Simulation summary

[GFN1-xTB (tight binding)] Al4NPAs2 (#8): bulk modulus B0 = 67 GPa
[MACE-MPA-0 (machine-learned potential)] RbNbF3 (#221): bulk modulus B0 = 70 GPa
[DFT (PBEsol)] SiSn (#164): bulk modulus B0 = 56 GPa
[MACE-MPA-0+D3(BJ) (machine-learned potential)] SnBeS2 (#8): bulk modulus B0 = 39 GPa
[DFT (LDA)] Al3PAs2 (#156): bulk modulus B0 = 80 GPa
[PET-OMat-S+D3(BJ) (machine-learned potential)] NbCl2I2 (Immm): bulk modulus B0 = 17 GPa
[DFT (PBEsol)] MoRu (#123): bulk modulus B0 = 306 GPa
[SevenNet-l3i5 (machine-learned potential)] NaBaZrTaO6 (F-43m): bulk modulus B0 = 166 GPa
[DFT (PBE)] PbSnS2 (#166): bulk modulus B0 = 53 GPa
[AM05] PtH (Fm-3m) (remark: doubtful: the cell is unstable against strain in DFT): bulk modulus B0 = 254 GPa
[MACE-MPA-0 (machine-learned potential)] L12 FeNi3: bulk modulus B0 = 212 GPa
[EAM (force field)] TaW2Ti (#47): bulk modulus B0 = 209 GPa